DFT results

[r2SCAN+U] CuBe5O6 [P4_2/mmc]: shear modulus G = 107 GPa, tensile modulus = 275 GPa